First-principles data

Within rev-vdW-DF2, monoclinic AlB$_5$N$_4$P$_2$ in Cm is found to have a formation energy of -0.5 eV/atom.
Within GGA-PBEsol, In3As2Sb in P3m1 is found to have a formation energy of -0.1 eV/atom.
monoclinic ZrGeSi$_2$O$_8$ in C2 (C2 ordering, 50% unlike pairs) was studied in GGA-PBE (remark: doubtful: it includes the strain energy of another functional's geometry), where its formation energy equals -2.6 eV/atom.
tetragonal Lu$_2$Pd$_2$Cd in P4/mbm was studied in r²SCAN, where its formation energy equals -0.8 eV/atom.